PBEsol+D3(BJ) gives KTlF₂ [R-3m] a bulk modulus of 41 GPa.
DFT-PBEsol gives AuMgBa₂ [P4/mmm] a bulk modulus of 25 GPa.